Computed values

H adatom on bare GaN(10$\bar{1}$0) by transition-state theory on HSE06//r2SCAN+rVV10 with r2SCAN+rVV10's prefactor (remark: the same calculation in r2SCAN+rVV10 missed its lab check on barriers) → hopping rate per path in the second easiest direction at 25 °C 2.8e-30 s⁻¹, hopping rate per path in the second easiest direction at 100 °C 1.2e-21 s⁻¹, hopping rate per path in the second easiest direction at 250 °C 8.4e-12 s⁻¹, hopping rate per path in the second easiest direction at 400 °C 2.6e-06 s⁻¹
oxygen vacancy in amorphous gallium–zinc oxide (Ga:Zn atomic ratio 1:1), structure 6, 162 atoms per cell by HISS + transition-state theory with r2SCAN prefactors (remark: a learned potential made the glass; not checked against measurements) → diffusion activation energy of the defect (charge state +2, 100–400 °C) 1.61 eV, log10 of the diffusion pre-exponential factor D$_{0}$ in cm²/s, charge state +2, 100 to 400 °C -2.3
the gas-phase dissociation SH(NEt2)⁺ → S(NEt2) + H⁺ by ωB97M-V//ωB97X-D3(BJ) (remark: not checked against measurements) → dissociation energy D_0 8.80 eV
*CH$_{3}$OH → *CH$_{3}$O + *H on CO*-precovered Rh(111), 6.0 CO* nm⁻², lateral cell area: 1.01 nm² by rev-vdW-DF2 → transition-state O–H bond length for the bond being broken 1.58 Å, magnitude of the TS imaginary frequency with the slab atoms held fixed 565 cm⁻¹, net Bader charge of the adsorbate at the transition state -0.17 e, ZPE correction to the forward barrier -0.24 eV
amorphous Al2O3 with 7.2 OH per nm², Nb atom (bonded to 5 Cl, and to O of the surface) of intact adsorbed NbCl5, coverage 0.90 per nm² by PBEsol ΔSCF on r2SCAN+rVV10 geometries (remark: not checked against measurements; one small patch, and a learned potential made the glass; the surface is metastable, as it has a lower form; less sure, as electrons probably drifted into a level that the hole pulls down; less sure for a transition metal in a compound) → Nb 3d5/2 BE shift from Nb with 5 bonded Cl neighbors in NbCl$_{5}$ vapor -1.77 eV
Ge$_{2}$Os (C2/m), r2SCAN-optimized geometry with lattice parameters b < c < a by PBEsol + Boltzmann transport with a constant mean free path (remark: not checked against measurements; it has a gap, or nearly one, in some functional, so may be no metal) → orbital contribution to the transverse MR ratio (3-axis avg., B·λ = 100 T·nm) 1.9 %, orbital contribution to the transverse MR ratio (3-axis avg., B·λ = 1000 T·nm) 82 %, longitudinal Lorentz-force magnetoresistance Δρ/ρ$_{0}$ (three-axis mean, B × mean free path = 100 T nm) 0.74 %, longitudinal Lorentz-force magnetoresistance Δρ/ρ$_{0}$ (three-axis mean, B × mean free path = 1000 T nm) 19 %
the gas-phase dissociation Ru(MeCp)(dmpd)⁻ (rearranged) → Ru(MeCp)⁻ + dmpd, dmpd: 2,4-dimethylpentadienyl by ωB97M-V//ωB97X-D3(BJ) (remark: not checked against measurements; a ground state's spin is unsure; the ion is at best metastable) → dissociation energy D_0 4.21 eV
β-N$_{4}$Si$_{3}$, Au at an interstitial site ($\mathrm{Au_{i}}$), charge 0, spin 1/2, about C3h symmetry, nucleus: Si with 4 N at 1.73 Å, 6.06 Å from the atom with the most spin, mean of 6 alike by r2SCAN on HSE06 geometries → site spin magnetisation (Voronoi-cell integration) 0.000 electrons